Computed values

Compound & Method & Valence offset (film less substrate) [eV] & Conduction offset (film less substrate) [eV] \\
\hline
tetragonal BaTiO$_{3}$(100) deposited on tetragonal HfO$_{2}$(001) & r2SCAN+rVV10 with HSE06 band edges & 1.06 & -1.96 \\